Crystal & Space group & System & Theory & Remark & Result \\
\hline
chalcopyrite ZnGeP2 & I-42d & Ir substituting for Ge, 1 in 8 & vdW-DF-cx & doubtful: it includes the strain energy of another functional's geometry & substitution energy E$_{sub}$ 0.96 eV \\
Ga$_{3}$In$_{3}$Se$_{5}$Te & #156 & Cd$_\text{In}$ defect (site 3 of 3), 1 in 9 & rVV10 & - & calculated energy separation between the highest filled and lowest empty states 0.000 eV \\
(11-20)-oriented AgIr$_{2}$Mg$_{6}$ surface & #164 & 4.5 Å film & LDA & - & D(E) averaged from about 0.2 eV below to about 0.2 eV above E$_{F}$ 0.340 states/eV per atom \\
L12 Pt$_{3}$Ti & #221 & Co$_\text{Ti}$ defect, 1 in 8 & r²SCAN & - & a-axis length 3.914 Å; ⟨d⟩ from the doped site to its 12 NNs 2.784 Å; ΔV/V (per-atom volumes) -0.498 % \\
(001)-oriented AlHf$_{8}$ surface & #139 & 6.4 Å film & GGA-PBEsol & - & D(E) averaged from about 0.2 eV below to about 0.2 eV above E$_{F}$ 1.138 states/eV per atom \\
(11-20)-oriented NiInO$_{3}$ surface & #161 & 5.2 Å film & HSE & - & EA 5.76 eV \\
ZnCd$_{2}$S$_{2}$Te & #156 & In$_\text{Cd}$ defect (site 4 of 4), 6.25% In & HSE & doubtful: a missing or small moment may come from starting with too little spin, or none & net spin magnetic moment per cell 0.000 Bohr magnetons; largest atomic spin magnetic moment 0.000 Bohr magnetons \\
(10-10)-oriented Sn$_{3}$Pt$_{2}$Sc$_{3}$ surface & #189 & 6.4 Å film & GGA-PBEsol & - & electron work function 3.94 eV \\
Ga$_{5}$NiSc & #123 & neutral V$_\text{Ni}$ defect, 28-atom cell, from the pure elements & r²SCAN & - & defect formation energy 1.61 eV \\
Cd$_{2}$GeAs$_{4}$ & #62 & Ni$_\text{Ge}$ defect, 1 in 4 & r²SCAN & doubtful & calculated energy separation between the highest filled and lowest empty states 0.000 eV \\
(010)-oriented VCuRb$_{2}$S$_{4}$ surface & #70 & 16.6 Å film & HSE & - & surface energy per unit area 0.25 J m⁻² \\
Sr2ZrAlO6 & Fm-3m & neutral Sr-on-Zr antisite, 40-atom cell & HSE & - & D(E) averaged from about 0.4 eV below to about 0.4 eV above E$_{F}$ 0.439 states/eV per atom \\
RhIr$_{2}$VY$_{2}$ & #12 & - & optPBE-vdW & - & volume 18.1 Å3/atom \\
SnCe$_{3}$La$_{3}$Mg & #115 & - & GGA-PBEsol & - & density ρ 7.173 g/cc; avg. NN distance r$_{NN}$ 3.401 Å; a-axis length 4.865 Å; lattice parameter c 9.587 Å; mean La–neighbor distance (12 nearest neighbors) 3.429 Å; mean Ce–neighbor distance (12 nearest neighbors) 3.417 Å \\
LiGe2As3 & Imm2 & - & LDA & - & D(E) averaged from about 0.4 eV below to about 0.4 eV above E$_{F}$ 0.120 states/eV per atom \\
BiSb$_{5}$S$_{2}$Te$_{7}$ & #1 & Ge$_\text{Sb}$ defect (site 2 of 5), 1 in 10 & HSE06+D3(BJ) & - & calculated widest DOS gap near the Fermi level E$_{F}$ 0.397 eV; calculated energy separation between the highest filled and lowest empty states 0.000 eV \\